{"formula": "Sr2SbBr", "sg": "R-3m, no. 166", "case": "(11-20) slab, 4.7 Å film", "xc": "HSE12", "calculated energy band gap [eV]": 1.90}
{"formula": "Sc4SbTeS3", "sg": "Cm", "xc": "DFT-PBEsol", "calculated energy band gap [eV]": 0.00}
{"formula": "GaP", "sg": "P42/mnm", "case": "(100) surface, 13.3 Å film", "xc": "DFT-HSE06", "calculated energy band gap [eV]": 2.17, "measured": "bulk GaP (cubic (Td)): band gap = 2.35 eV (single crystal, indirect)"}
{"formula": "ordered Cs0.8K0.2H", "sg": "R-3m, no. 166", "xc": "N12-SX", "calculated energy band gap [eV]": 3.31}